When a Ga atom (with a share of the trapped electrons; neighbours O at 1.88, 1.90 and 1.94 Å; nearest metal Zn at 2.53 Å; 1.61 Å from the defect) at an O vacancy (charge 0; the missing O was bonded to 1 Ga and 3 Zn; nearest metals Ga at 1.6 Å, Zn at 1.6 Å, Zn at 2.1 Å, Zn at 2.4 Å and Ga at 3.4 Å) in amorphous InGaZnO_x (In/Ga/Zn molar ratio 1/3/6) is calculated with HSE06 ΔSCF on r²SCAN geometries (remark: not checked against measurements; a learned potential made the glass), the Ga 2p chemical shift in binding energy, referenced to the average of all Ga sites in the defect-free film is -0.63 eV.
When the surface reaction HCOOH(ads) → CHOH(ads) + O(ads) on Cp-covered Mo(110) (2.3 Cp nm⁻²) (A = 1.75 nm²) is calculated with rev-vdW-DF2 (remark: this method missed its lab check on clean surfaces' barriers; the barrier may be too high, as the path starts above the reactants' lowest state), the transition-state energy relative to the adsorbed reactant is 0.49 eV.